DFT results

## substitutional H on an O site (H_O) in amorphous InGaZnO4 quenched at 270 K/ps, EF = EC, with ½O2 and ½H2 as reference states
HSE results
remark: a learned potential made the glass; not checked against measurements
std. dev. of formation energy over sites, q = +1: 0.41 eV

## decomposition CH3NCHC(CH2)O* → CH3NCC(CH2)O* + H* over Ni-terminated δ-Ni2Si(100), indexed with b < a < c
r2SCAN+rVV10//rev-vdW-DF2 results
remark: not checked against measurements
reaction energy at infinite separation of the adsorbed species: 0.71 eV

## cubic BAs (space group F-43m), Co on B's site, charge -1, 3 unpaired electrons, no free-carrier scattering, 1e20 defects/cm³
PBEsol (partly with r2SCAN force constants) + T-matrix and Boltzmann transport results
remark: the same calculation in r2SCAN missed its lab check on dopants that give free carriers; leaves out scattering by the defect's spin or reorientation; from a small supercell, whose images affect the defect strongly
phonon thermal conductivity degradation (T = 300 K): 87 %
additional thermal resistivity at room temperature: 5.4 m K/kW

## amorphous 1:1:2 indium-gallium-zinc oxide, O atom (bonded to 2 In and 2 Zn; 2.81 Å from the defect) at interstitial H (charge +1; as a hydroxyl; nearest metals In at 2.5 Å, In at 2.6 Å, Zn at 2.7 Å, In at 2.8 Å and Zn at 2.8 Å)
r²SCAN results
remark: such values missed their lab check; a learned potential made the glass
¹⁷O quadrupolar coupling constant C_Q: -3.06 MHz
EFG asymmetry parameter η: 0.82

## ScAl7N8 (space group Cm), In on Al's site, an ordered alloy, on the 2a site with 4 N neighbours at a mean 1.91 Å
HSE results
remark: a charge may not be stable
photoluminescence linewidth at room temperature for recombination of a valence-band hole with the defect in charge state -1: 0.65 eV

## bare Mo(110) surface, surface Mo atom (bonded to 10 Mo, and to Cl of the adsorbate; level with the adsorbate-free surface's top heavy atom; one of 4 alike) beside reacted BCl3 (split into BCl (on Mo) and 2 × Cl (on Mo)), surface coverage 0.89 nm⁻²
r2SCAN+rVV10 results
remark: other products may be lower
minimum Mo–Mo bond length: 2.60 Å
largest bonded Mo–Mo distance: 3.16 Å
Mo–Cl bond length to the adsorbate: 2.53 Å

## TiO2 in the rutile structure, (100) film clamped to the lattice of IrO2, space group Pnn2
DFT-LDA results
remark: not checked against measurements
energy of the strained cell relative to the stress-free cell: 153.9 meV per formula unit
avg. in-plane stress (tensile +, compressive −): 8.1 GPa
basal-parameter misfit strain imposed on the film plane (+ tensile, − compressive): -2.46 %
in-plane misfit strain from the c lattice constant (tensile positive): 7.55 %

## gas-phase electron-impact dissociative ionization Ga(O)H + e⁻ → O⁺ + GaH + 2e⁻
r2SCAN-D4//ωB97X-D3(BJ) results
remark: not checked against measurements
thermochemical onset at 0 K: 18.25 eV